1. Rh2Ni4In7Sn in No. 6: r²SCAN mean bond length between the Ni site and its 8 nearest neighbours 2.652 Å